{"formula": "Ba1 O8 P2 Th1", "sg": "No. 15", "case": "neutral missing oxygen atom (V_O) (site 3 of 4), 48 atoms per supercell, pure elements as reference", "xc": "r2SCAN meta-GGA", "remark": "doubtful: the cell isn't fully relaxed", "ΔEf [eV]": 5.01}
{"formula": "NaBa4CuC2O10", "sg": "I-42m", "case": "neutral O interstitial, 36-atom cell, from the pure elements", "xc": "MACE-MPA-0 (machine-learned potential)", "ΔEf [eV]": 0.75}